{"compound": "barium digermanide (BaGe2)", "space_group": "P-3m1", "method": "r²SCAN", "crystallographic density D_x [g cm⁻³]": 5.60, "decomposition energy (negative if stable) [meV per atom]": 26, "E_coh [eV per atom]": 3.87, "total density of states (TDOS) at E_F [per eV per atom]": 0.10, "measured": "BaGe2 (orthorhombic BaSi2 type, Pnma): density = 5.14 g/cm³"}